DFT results

compound & symmetry & case & functional & result \\
\hline
NiCuAsO$_{4}$ & P$\bar{1}$ & ion: Cu, by: vacancy, directions: 1 & a learned potential (on structures that it relaxed and DFT didn't) & MLIP migration energy for vacancy-mediated Cu diffusion along the most favorable pathway 0.34 eV \\
(NH4)2Cd4ClF9 & P21/m & - & DFT (r2SCAN) & shear elastic modulus 15 GPa; E-modulus 43 GPa \\
InZn$_{4}$NaK$_{2}$F$_{12}$ & Imm2 & - & r2SCAN+rVV10 & volume 12.9 Å³/atom \\
GaIn$_{2}$TlO$_{5}$ & P6$_{3}$/mmc & - & DFT (r2SCAN) & crystal density 8.13 g/cc; decomposition energy (negative if stable) 52 meV atom⁻¹; E$_{coh}$ per atom 4.33 eV/atom \\